Simulation summary

3C-SiC (F-43m) with As on 0.926% of the Si sites (4.5×10²⁰ cm⁻³), periodic array of neutral dopants, at the undoped r2SCAN lattice, no spin-orbit coupling by TASK on r²SCAN geometries (remark: not checked against measurements) → VBM shift upon doping, with host-core alignment -0.015 eV, unfolded spectral weight of the valence band maximum 99 %, proportion of the VBM wavefunction residing on As 0.1 %, conduction-band shift ΔEc relative to the undoped crystal, aligned at the host cores -0.033 eV, CBM spectral weight 100 %, As share of the CB edge 1.4 %
interstitial Na atom in organosilicate glass (SiCOH) with 25% CH2 bridges, total charge +1, sample mean over the set of cells by r2SCAN (remark: the glass is a bond-switching model) → Bader atomic charge of Na at the migration starting point 0.92 e, total spin magnetic moment at the initial NEB endpoint 0 Bohr magnetons, closest-atom distance from Na at the starting site for migration 2.41 Å, strain energy of the glass in the initial state of migration 0.36 eV
the gas-phase dissociative electron attachment e⁻ + MgCp(SH) → MgCp⁻ + SH by B2GP-PLYP-D3(BJ)//ωB97X-D3(BJ) (remark: not checked against measurements) → reaction threshold energy from thermochemistry at 0 K 2.66 eV
the gas-phase reaction IrCp(cod) + NH3 → Ir(NH2)(cod) + CpH, cod: 1,5-cyclooctadiene by transition-state theory on ωB97M-V (remark: not checked against measurements; the saddle lies below the separated products; a species has a lower, rearranged form; the barrier from the reactants' complex may be much higher) → log10 of the reaction frequency per molecule (s⁻¹) in 100 Pa of co-reactant at 200 °C -16.8, log10 of the reaction frequency per molecule (s⁻¹) in 100 Pa of co-reactant at 300 °C -12.4, log10 of the reaction frequency per molecule (s⁻¹) in 100 Pa of co-reactant at 400 °C -10.2
Cu(cyclo[CH2CH2CHCHCH2CHCHCH]) adsorbed on Al-terminated θ-CuAl2(001) by optB88-vdW//rev-vdW-DF2 (remark: the same calculation in rev-vdW-DF2 missed its lab check) → formation energy with Cu(s), CH4(g) and H2(g) as reference states 7.27 eV
2-atom Mo nanocluster on the (0001) face of 4H-SiC, with one hydrogen atom bound to each outermost silicon atom, best structure found, including reacted configurations by PBEsol (remark: the same calculation in r2SCAN+rVV10 missed its lab check; it reacts with the surface, and a lower structure may well be missing) → cluster binding energy per atom vs. separated adatoms on the surface (positive = bound) 1.20 eV, E/atom above the bulk metal 3.31 eV, average energy per atom needed to remove all atoms of the cluster from the surface to vacuum as free atoms 3.81 eV
the gas-phase dissociation InH2(NEtMe)⁻ → InH2⁻ + NEtMe by ωB97M-V//ωB97X-D3(BJ) (remark: not checked against measurements) → dissociation energy at 0 K 1.75 eV
reaction Ru(EtCp)(dmpd)* → Ru(dmpd)* + (EtCp)* on Ru(10-15), dmpd: 2,4-dimethylpentadienyl by optB88-vdW//rev-vdW-DF2 (remark: this method puts whole depositions too far uphill) → ΔE of reaction with adsorbates at infinite separation -1.67 eV